DFT results

tetragonal ordered InAs0.5Sb0.5 [P-4m2, no. 115]
functional: revPBE+D3(BJ)
volume: 31.5 Å^3/atom

6H-CdI2 [P3m1], sheet, 4 layers
functional: HSE
IP: 6.91 eV

monoclinic ordered Si0.5Ge0.5 [C2/c, no. 15], neutral Ge vacancy, 64-site supercell, μ_Si at the Si-rich limit
functional: optB88-vdW
remark: doubtful: it includes the strain energy of another functional's geometry
defect formation energy: 2.52 eV

monoclinic Sb6SSe4Te4 [Cm, no. 8], neutral Se vacancy (3-fold site), 30 atoms per supercell, pure elements as reference
functional: LDA
remark: doubtful: it includes the strain energy of another functional's geometry
defect formation energy: 1.70 eV

(11-20)-oriented ferroelectric NbLiO3 surface, slab thickness = 7.8 Å
functional: GGA-PBEsol
computed direct gap Eg,dir: 3.018 eV
experiment: bulk NbLiO3 (R3c): smallest direct gap 4.3 eV (single crystal, 298 K, direct transition)

monoclinic ordered Sn0.25Si0.25Ge0.5 [Pm, no. 6], Al replacing Si (site 1 of 3), substituted fraction x = 1/6
functional: GGA-PBE
a: 7.243 Å
b lattice parameter: 4.179 Å
unit-cell parameter c: 10.30 Å
mean distance between the dopant and its 4 nearest neighbours: 2.509 Å
volumetric strain based on volume per atom: 0.637 %

PbSi5C6 [P3m1], B substituting for Si (site 3 of 5), 1 in 15
functional: GGA-PBE
remark: doubtful
net μ_spin per cell: 0.193 Bohr magnetons
largest single-site spin moment (m_max): 0.026 Bohr magnetons

MgTiCu2 [P4/mmm]
functional: GGA-PBE
volume: 15.2 Å^3/atom

tetragonal Cs2FCl [P4/mbm, no. 127]
functional: GW (G0W0@PBE)
computed bandgap: 7.48 eV

diamond cubic Si
functional: PBEsol0
computed bandgap: 1.87 eV
experiment: band gap 1.14 eV (diamond, 298 K)

SnSi3Ge2N8 [Pm]
functional: PET-OMat-S+D3(BJ) (machine-learned potential)
volume: 11.9 Å^3/atom

trigonal ordered W0.5Mo0.5S1.5Se0.5 [P3m1, no. 156], neutral Mo vacancy, 24 atoms per supercell, pure elements as reference
functional: PBE+D3(BJ)
defect formation energy: 6.88 eV